* reaction Ti(CH3CH(CH3)O)4(NH2)* + H* → Ti(CH3CH(CH3)O)3(NH2)* + CH3CH(CH3)OH* on N/Ti-terminated TiN(100): harmonic transition-state theory on RPBE//rev-vdW-DF2 (remark: the saddle is only one stage's, and another may be higher; the barrier may be too low, as DFT didn't follow the whole path; DFT didn't follow the whole path) log10 of the site-normalized forward rate constant in s⁻¹ at unit coverages, 200 °C 1.5, log10 of the site-normalized forward rate constant in s⁻¹ at unit coverages, 300 °C 3.7, log10 of the site-normalized forward rate constant in s⁻¹ at unit coverages, 400 °C 5.2, log10 of the reverse rate constant in s⁻¹ at 300 °C, per site at unit coverages 4.4